Computed values

* orthorhombic TiAl2BeO6 (Pnma, #62): r2SCAN density ρ 3.91 g/cm3, energy above the convex hull of competing phases -6 meV atom⁻¹, energy of cohesion 6.54 eV per atom
* cubic CdNi (Fd-3m, #227): r²SCAN, quasi-harmonic to first order average linear CTE at 300 K (r2SCAN) 15.7 ×10⁻⁶ K⁻¹, mean linear CTE (300–1000 K, r2SCAN) 16.0 ×10⁻⁶ K⁻¹, mode-averaged Grüneisen parameter at 300 K calculated with the r²SCAN functional 1.85, thermal pressure coefficient αK_T at 300 K calculated with r²SCAN 4.90 MPa/K
* tetragonal Bi2IrRhHf2 (P-4m2, #115): r²SCAN+rVV10 magnetic moment 0.00 μB/atom
* Li2Ti2NbPd2AuCdAl2 (Imm2): B3LYP magnetic moment 0.00 μB/atom
* monoclinic LiNa2Si3 (C2/c, #15): r2SCAN density ρ 1.74 g/cm3, energy above the convex hull of competing phases 33 meV atom⁻¹, energy of cohesion 3.04 eV per atom
* tetragonal MgAg2GeTe4 (I-4, #82), (001)-oriented surface: r²SCAN+rVV10 (remark: may be polar) specific surface energy 0.48 J/m²
* rhombohedral AlSi2As (R3m, #160), temperature: 300: PET-OMAD, anharmonic (SCPH), on a structure that the potential relaxed and DFT didn't minimum static SCPH frequency in the supercell at 300 K with a machine-learning interatomic potential 58 1/cm, static ω of the softest cell-doubling phonon (T = 300 K, SCPH, ML potential) 58 1/cm, static frequency of the lowest Γ-point optical phonon, if polar, at 300 K from SCPH with a machine-learned potential 77 1/cm, degree of anharmonicity at 300 K with zero-point vibrations included (SCPH, ML potential) 0.18, F_vib(300 K, SCPH, MLIP) 14.6 meV atom⁻¹, temperature above which the structure is dynamically stable by SCPH with a machine-learning interatomic potential 0.0 K
* cubic In7Cu3 (Im-3m, #229): r2SCAN average volume per atom 20.9 Å3/atom
* ZrNbC2 (P-3m1): r2SCAN shear modulus μ 197 GPa, elastic modulus 474 GPa [experiment: Zr0.5Nb0.5C (alloy, Fm-3m): Young's modulus = 451 GPa (before irradiation)]
* rhombohedral Mg2Na2N (R-3m, #166): r2SCAN average volume per atom 21.6 Å3/atom
* rhombohedral TaHfCu6Te7I (R3m, #160): r²SCAN+rVV10 average volume per atom 26.4 Å3/atom
* orthorhombic AgSi2P3 (Cmc21, #36): Meep, on r²SCAN with the gap of HSE06 extinction ratio of the wire grid at 365 nm 32.9 dB, optical transmission through the wire-grid polarizer (WGP) at 365 nm 59 %
* tetragonal Bi2Sn5Ni6Hf5Sc2Ca2Te2 (I-4m2, #119): r2SCAN density ρ 8.55 g/cm3, energy of cohesion 4.94 eV per atom, Fermi-level density of states 0.066 per eV per atom
* rhombohedral TiMnO3 (R3c, #161): a switching path (energies and Berry phases in r²SCAN+U) theoretical polarization switching field 10.3 MV/cm
* rhombohedral InCdSeI (R3m, #160): HSE06 computed smallest valence-to-conduction band separation at the same k-point 1.67 eV, computed band gap including spin-orbit coupling 1.50 eV
* monoclinic GaInAg2Te2Se2 (C2, #5): r2SCAN magnetic moment 0.00 μB/atom
* tetragonal SnLuSe (P4/nmm, #129): r2SCAN ωp,mid/ωp,max (principal values) 1, α_sol (flat surface) 50 %, light transmittance τv of a layer of thickness 10 nm under daylight illumination 59 %, −Re(ε)/Im(ε) at a wavelength of 633 nm 0.00, power reflection coefficient at 633 nm 51 %, reflectance contrast between polarisations at 633 nm 25 points
* rhombohedral SrSb2Te4 (R-3m, #166): r²SCAN+rVV10 shear modulus μ 20 GPa, elastic modulus 49 GPa
* rhombohedral PbCaSe2 (R-3m, #166): an optimally tuned hybrid (PBE-based) tuned short-range Fock exchange fraction α 29.4 %, spread Ω of the Wannier function used in the optimal tuning 3.47 Å²
* tetragonal Ag2CuGe2Si3P6 (I-42m, #121), (111)-oriented surface: r2SCAN (remark: may be polar) specific surface energy 1.06 J/m²
* hexagonal ScTlSe2 (P63/mmc, #194): r2SCAN magnetic moment 0.00 μB/atom
* GeSb2Te (R3m): r²SCAN+rVV10 magnetic moment 0.00 μB/atom
* rhombohedral In8Cu9Eu2 (R-3m, #166): r²SCAN, at 300 K with vibrations mean atomic volume at T = 300 K (r²SCAN, lattice vibrations included) 18.44 Å3/atom
* triclinic Ta3Mg2Bi3O14 (P1, #1): r2SCAN density ρ 8.15 g/cm3, energy above the convex hull of competing phases 19 meV atom⁻¹, energy of cohesion 5.84 eV per atom
* tetragonal Pd6PH2 (P4/mmm, #123): r2SCAN ΔEf -0.27 eV per atom
* orthorhombic Re2TaB (Cmcm, #63): r2SCAN average volume per atom 13.1 Å3/atom
* cubic AlGaPt (F-43m, #216): r²SCAN, from the optical spectrum ħω_p (Drude) 8.34 eV
* trigonal NbBO6Te (P3, #143): r²SCAN+rVV10 density ρ 4.87 g/cm3, energy above the convex hull of competing phases 64 meV atom⁻¹, energy of cohesion 5.85 eV per atom
* LuWB4 (Cmmm): HSE06 ΔEf -0.62 eV per atom
* monoclinic AuSbTe (C2/c, #15), temperature: 600, bands: hse06: Boltzmann transport at a constant relaxation time (r²SCAN's bands fitted to HSE06's, with spin-orbit coupling) intrinsic (undoped) thermoelectric power at 600 K -70 uV/K
* orthorhombic Zn2Ni2LuLi (Cmmm, #65): r2SCAN magnetic moment 0.00 μB/atom
* rhombohedral Zn6MgCa3N6F2 (R3m, #160): r2SCAN computed smallest valence-to-conduction band separation at the same k-point 1.21 eV